ZrSiC2 in P3m1, P3m1 order with 38% unlike pairs | PBE | total-energy difference E − E(ordered P63mc) -40.62 meV atom⁻¹
trigonal WSiC2 in P3m1, #156, P3m1 configuration, 12% heteroatomic pairs | rev-vdW-DF2 (remark: doubtful: it includes the strain energy of another functional's geometry) | total-energy difference E − E(ordered P63mc) -138.2 meV atom⁻¹
trigonal NbSiC2 in P3m1, #156, P3m1 configuration, 12% heteroatomic pairs | optB88-vdW (remark: doubtful: it includes the strain energy of another functional's geometry) | total-energy difference E − E(ordered P63mc) -144.5 meV atom⁻¹
Ga2AlN3 in P3m1, P3m1 order with 17% unlike pairs | PBEsol | total-energy difference E − E(ordered P63mc) -1.040 meV atom⁻¹